DFT results

Si(100)-(2×1) with H-saturated dimers (1 H on each dimer Si), one impact of a neutral 50 eV Ar atom, incident 55° off normal, on a line 1.74 Å from H 1.4 Å above the top and 0.54 Å from H 1.4 Å above the top, slab at 0 K, depth measured down from the highest host atom, negative above it / r²SCAN molecular dynamics (remark: one trajectory, not a mean) / potential energy change ΔV at 26.1 fs along the trajectory 2.12 eV / potential energy change ΔV at 30.4 fs along the trajectory 4.67 eV / potential energy change ΔV at 38.3 fs along the trajectory 11.35 eV / potential energy change ΔV at 55.4 fs along the trajectory 8.03 eV / potential energy change ΔV at 87.4 fs along the trajectory 17.19 eV / potential energy change ΔV at 134.7 fs along the trajectory 21.54 eV